{"compound": "Ag4TiSe4", "space_group": "I-4", "system": "I substituting for Se, 1 in 20", "method": "GGA-PBEsol", "lattice parameter a [Å]": 6.079, "cell length c [Å]": 11.70, "avg. dopant–NN distance (5 neighbors) [Å]": 3.222, "relative change in mean atomic volume [%]": 0.744}